compound  symmetry  system  theory  remark  mean electron mass [m_e]
germanium carbide  R-3m  uniaxially strained by +3% along [1-100]  DFT-PBEsol  doubtful  0.34
YGaN2  P3m1  -  DFT (LDA)  -  0.16
caesium silver antimony chloride double perovskite  -  under biaxial strain of +3.6% in the (111) plane, other dimensions fixed  DFT-PBEsol  -  0.35
wurtzite boron nitride  -  -0.8% (11-20) biaxial strain  mBJ  -  0.43